First-principles data

1. α-cristobalite SiO2(101) surface with 2.4 OSi(CH3)3 and 2.4 OH groups per nm², C atom (in a molecule with no bond to the surface; bonded to 3 H and C) of intact adsorbed BuPO3H2, coverage 0.61 per nm²: r2SCAN+rVV10 (remark: one of several forms of this termination) r(C-H) 1.09 Å, bond length d(C-C) 1.52 Å, height above the topmost non-hydrogen atom of the adsorbate-free surface 2.6 Å
2. free-standing (101) slab of polar orthorhombic (Pca21) HfO2 with 4 cation layers, polar axis c, 1×2 cell, with 1 × (O²⁻ added on the positive face and O²⁻ taken off on the negative face) per 73 Å² cell: HSE06 on r2SCAN+rVV10 geometries (remark: not checked against measurements; the bare film is only metastable; it may have no barrier to the lower form; only metastable) energy change relative to the bare film per pair of surface charges added (negative = favorable) -0.603 eV, IP − IP_bare (each from the bulk valence band edge and averaged over both faces) 0.55 eV